Q: What does PBEsol on rescaled r²SCAN geometries give for O at a vacancy trap site in cubic W [Im-3m] (remark: not checked against measurements)?
A: The log₁₀ c_v for 50% O trapping at 100 °C (c_v in vacancies per host atom) is -43.6, the log₁₀ c_v for 50% O trapping at 400 °C (c_v in vacancies per host atom) is -24.4 and the log₁₀ c_v for 50% O trapping at 800 °C (c_v in vacancies per host atom) is -15.5.

Q: What does r²SCAN+rVV10 on rescaled r²SCAN geometries give for O trapped at a vacancy of Ta in TaN [P-6m2] (remark: not checked against measurements)?
A: The log₁₀ c_v for 50% O trapping at 100 °C (c_v in vacancies per host atom) is -16.4, the log₁₀ c_v for 50% O trapping at 400 °C (c_v in vacancies per host atom) is -9.5 and the log₁₀ c_v for 50% O trapping at 800 °C (c_v in vacancies per host atom) is -6.3.